α-cristobalite SiO2(101) with 4.9 single silanols per nm², reaction Ta-O-H* + SiH(NMe2)3 → Ta-O-SiH(NMe2)2* + HNMe2 (next cycle's ligand exchange; following O-H* + TaCl5 → O-TaCl4* + HCl and then O-TaCl4* + H2O → O-TaCl3(OH)* + HCl and then O-TaCl3(OH)* + H2O → O-TaCl2(OH)2* + HCl and then O-TaCl2(OH)2* + H2O → O-TaCl(OH)3* + HCl and then O-TaCl(OH)3* + H2O → O-Ta(OH)4* + HCl; the grafted Ta is bonded to one O and one OH of the surface), 1.63 nm² cell by r2SCAN+rVV10 => highest occupied level of the slab relative to the vacuum level before the reaction -7.54 eV, vacuum-referenced LUMO level of the slab prior to the reaction -1.79 eV, energy of the slab's highest occupied state with respect to vacuum after reaction and desorption of any gaseous byproduct -5.13 eV, lowest unoccupied orbital energy of the slab on the vacuum scale after the step, once any gaseous product has left -1.60 eV
β-Si3N4(0001) with 6.0 × 10¹⁴ Si-H and 6.0 × 10¹⁴ NH cm⁻², etch step (*N)2(*NH)SiH + HF(g) + H2O(g) → (*N)2SiHF···*NH2 + H2O(g) (HF adding across the Si-N back bond (to *NH), with H2O as the proton's relay), simulation cell of 1.50 nm² by r2SCAN+rVV10 => highest occupied level of the slab relative to the vacuum level before reaction -5.15 eV, E_LUMO − E_vac of the slab before reaction -0.64 eV, difference in outward supercell dipole between the transition state and the starting surface (TS minus surface) -0.27 e Å
H-covered Si(001)-2×1, reaction GeCl4(g) + H* → GeCl3* + HCl(g) (exchange with a surface group; the two bonds swap partners) at a surface Ge atom next to Si, 2.36 nm² cell by r2SCAN+rVV10 (remark: its k-points omit Γ, so the gap may be too wide) => highest occupied level of the slab relative to the vacuum level before the reaction -5.38 eV, vacuum-referenced LUMO level of the slab prior to the reaction -3.39 eV, energy of the slab's highest occupied state with respect to vacuum after reaction and desorption of any gaseous byproduct -5.71 eV, lowest unoccupied orbital energy of the slab on the vacuum scale after the step, once any gaseous product has left -3.73 eV
otherwise clean GaP(110), reaction PH3(g) + Cl* → PH2* + HCl(g) (exchange with a surface group; the molecule's H atom bonds to the surface group's Cl atom, and the rest of the molecule stays on the surface) at a surface Ga atom, H on an adjacent P atom, 1.25 nm² surface cell by r2SCAN+rVV10 (remark: its k-points omit Γ, so the gap may be too wide) => highest occupied level of the slab relative to the vacuum level before the reaction -6.01 eV, vacuum-referenced LUMO level of the slab prior to the reaction -4.10 eV, energy of the slab's highest occupied state with respect to vacuum after reaction and desorption of any gaseous byproduct -5.70 eV, lowest unoccupied orbital energy of the slab on the vacuum scale after the step, once any gaseous product has left -3.94 eV
hydroxylated α-Al2O3(1-102), with 4.1 terminal OH and 4.1 bridging OH per nm², reaction O-H* + TiCl4 → O-TiCl3* + HCl (first ligand exchange), 1.22 nm² cell by r2SCAN+rVV10 (remark: other bonds change too) => energy of the slab's highest occupied state with respect to vacuum after reaction and desorption of any gaseous byproduct -7.26 eV, lowest unoccupied orbital energy of the slab on the vacuum scale after the step, once any gaseous product has left -4.32 eV, change in outward dipole moment per cell from the pre-reaction to the post-reaction surface (any gaseous product removed) -0.61 e Å
H-terminated Si(100)-(2×1) (one H per dimer atom), etch step (*Si)2(*SiH)SiH + OH(g) → (*Si)2(*SiH)Si• + H2O(g) (OH• taking H), simulation cell of 1.18 nm² by r2SCAN+rVV10 (remark: its k-points omit Γ, so the gap may be too wide) => highest occupied level of the slab relative to the vacuum level before reaction -5.26 eV, E_LUMO − E_vac of the slab before reaction -3.56 eV, slab HOMO energy vs. vacuum after reaction, with any gas-phase product removed -5.11 eV, lowest unoccupied orbital energy ε_LUMO of the slab relative to E_vac (post-step, any volatile product removed) -3.98 eV
amorphous Si2N2O with 1.7 NH2, 3.4 OH and 3.4 NH per nm², etch step (*NH)(*O)Si(OH)2 + H2O(g) + H2O(g) → (*O)Si(OH)3 + *NH2 + H2O(g) (H2O breaking the Si-N back bond, with a second H2O as the proton's relay; once the site has reacted with 1 H2O), at the Si that starts bonded to O at 1.62, O at 1.63, O at 1.66 and N at 1.71 Å, whose 1.71 Å bond breaks, 1.18 nm² cell by r2SCAN+rVV10 (remark: one patch of a glass that a learned potential made; one site of one small amorphous model; the surface is metastable, as it has a lower form) => highest occupied level of the slab relative to the vacuum level before reaction -5.32 eV, E_LUMO − E_vac of the slab before reaction -0.93 eV